Computed values

When the recoil ejection of SiCl from the surface of hydrogen-terminated silicon (111) surface (one H per topmost atom) after replacing 5.2 hydrogen atoms per square nanometer with chlorine (1.15 nm² cell, 0 K, initial velocity along the outward normal given to the whole SiCl unit, which is anchored by 3 Si-Si bonds and whose Si sits 2.07 Å below the top atom) is calculated with r2SCAN, the mean length of its Si-Si bonds to the surface (before the kick) is 2.35 Å, the Si-Cl bond length within the group (before the kick) is 2.07 Å and the total Bader charge of the group (before the kick) is -0.24 e.

We ran r2SCAN on the recoil ejection of SiH2 from the surface of Si0.5Ge0.5(100)-(2×1), with one H on each dimer atom, then modified (added HCl: 0.8 per nm²) (kick along the outward normal to the group SiH2 as a whole, which has 2 Si-Si bonds to the surface and whose Si lies 1.84 Å below the highest atom, 1.22 nm² cell at 0 K) and found that its mean length of its Si-Si bonds to the surface (before the kick) is 2.35 Å, its mean Si-H bond length within the group (before the kick) is 1.49 Å and its total Bader charge of the group (before the kick) is 0.08 e.